First-principles data

NaIr3B (P6/mmm) was studied in hybrid DFT (HSE06), where its N(E) within ~0.2 eV of EF equals 0.611 states/eV per atom. Within DFT-PBEsol, K3HCl2 (P-3m1) (-0.75% uniaxial strain along [11-20]) is found to have a strain energy Es of 0.097 meV/atom and an axial stress under uniaxial loading (tensile positive) of -0.149 GPa. InGa3P2Sb2 (P3m1) (+3% biaxial strain in the (0001) plane) was studied in DFT (r2SCAN), where its unit-cell parameter a equals 4.293 Å, its c equals 13.60 Å, its theoretical density equals 4.815 g cm⁻³, its average distance from each atom to its closest neighbor equals 2.548 Å, its minimum distance from In to its nearest neighbors equals 2.578 Å and its longest center-to-vertex distance in the In coordination polyhedron equals 2.610 Å. AlB2-type YSi2 was studied in vdW-DF-cx, where its lowest optical phonon frequency at Γ (imaginary shown as negative) equals 116.4 cm^-1. Within MN12-L, CaPdSb2O6 (R3) is found to have a theoretical lowest direct bandgap of 1.716 eV. ZrCu2Sn (Fm-3m) was studied in hybrid DFT (HSE06), where its lowest optical phonon frequency at Γ (imaginary shown as negative) equals 129.7 cm^-1. Within DFT (r2SCAN), V4SiTe8 (F-43m) (remark: doubtful) is found to have a lowest optical phonon frequency at Γ (imaginary shown as negative) of -432.8 cm^-1. Mg2YN (R-3m) was studied in DFT-PBEsol, where its bulk modulus B0 equals 57 GPa.